Simulation summary

When cubic LaIrGe (001) (P2₁3, No. 198) (thickness t = 12.9 Å) is calculated with HSEsol+SOC, the work function Φ is 3.52 eV.